Calculated properties

Crystal	System	Theory	Remark	Net Si growth per cycle (300 °C) [atoms/nm²]	Net Ti growth per cycle (300 °C) [atoms/nm²]	Net Si growth per cycle (400 °C) [atoms/nm²]	Net Ti growth per cycle (400 °C) [atoms/nm²]
thermal ALD of TiSi2 on Si-terminated C54-TiSi2(111) from Ti(N(CH3)2)2Cl2, then SiH2Cl2	doses: 10 Pa for 2 s then 100 Pa for 10 s, with 5 s purges	a mean-field microkinetic model on r²SCAN+rVV10//rev-vdW-DF2 (worse than guessing on published processes)	this model missed its lab check; growth from the precursor alone may be false; the model has no sink for the precursor's carbon, so any that stays limits growth; some by-products' volatility is assumed; saturation is unsure, as dense layers rebuild the surface; no growth of TiSi2, with solid SiC favoured; that may be false, as this functional puts deposition too far uphill; the precursor alone deposits more if its residues can form a compound	0.00	0.00	0.0083	0.00